DFT (r2SCAN) gives K4HF3 [Pm-3m] a DOS effective mass md* of the conduction band of 0.98 m0, a conduction-band effective DOS at room temperature of 2.4e+19 cm⁻³, a ΔE to next CB of 1.08 eV, a hole eff. mass of 1.4 m0, a hole DOS mass mdh of 1.3 m0 and an effective density of states at the valence band edge at room temperature of 3.8e+19 cm⁻³. DFT (r2SCAN) predicts that KNaLaTaO5 [P4/nmm] has a DOS effective mass md* of the conduction band of 1.1 m0, a conduction-band effective DOS at room temperature of 2.7e+19 cm⁻³, a ΔE to next CB of 0.74 eV, a hole eff. mass of 2.5 m0, a hole DOS mass mdh of 11 m0 and an effective density of states at the valence band edge at room temperature of 8.8e+20 cm⁻³. r²SCAN+rVV10 predicts that Cs2LiMnS4 [Fddd] has a DOS effective mass md* of the conduction band of 7.3 m0, a conduction-band effective DOS at room temperature of 4.9e+20 cm⁻³, an energy distance to the next-lowest conduction band with the same spin orientation of 0.00 eV, a hole eff. mass of 8.9 m0, a hole DOS mass mdh of 6.9 m0 and an effective density of states at the valence band edge at room temperature of 4.6e+20 cm⁻³. DFT (r2SCAN) gives RbGdW2O8 [C2/c] a DOS effective mass md* of the conduction band of 6.3 m0, a conduction-band effective DOS at room temperature of 4e+20 cm⁻³, an energy distance to the next-lowest conduction band with the same spin orientation of 0.10 eV, a hole eff. mass of 6.0 m0, a hole DOS mass mdh of 11 m0 and an effective density of states at the valence band edge at room temperature of 8.9e+20 cm⁻³.